DFT results

| compound | space group | system | theory | remark | result |
|---|---|---|---|---|---|
| zinc-blende SiGe | F-43m | Fe on Si's site, an ordered alloy, charge -1, spin 5/2, about Td symmetry, nucleus: Ge with 3 Si at 2.39 Å and 1 Fe at 2.43 Å, 2.43 Å from the atom with the most spin, mean of 4 alike | DD-PBE0 on HSE06 geometries | the ground state is unsure; the isotropic part lacks core polarization | ⁷³Ge isotropic HF parameter a -5.19 MHz; b(⁷³Ge) (hyperfine tensor with A∥ = a + 2b) -1.00 MHz |
| IrAl | Pm-3m | Rh migration by the vacancy mechanism, on Al's site, paired with a vacancy of Al | optB86b-vdW on r2SCAN geometries | the same calculation in r2SCAN missed its lab check; may not be converged with the cell's size; an upper bound | E_a for diffusion at constant c_v 2.26 eV |